Ag (space group Fm-3m), Mo on Ag's site next to a vacancy of Ag, in the lowest form on its migration path; PBEsol (remark: a rival form or path lies close; this method missed its lab check); relaxation volume -5.1 Å³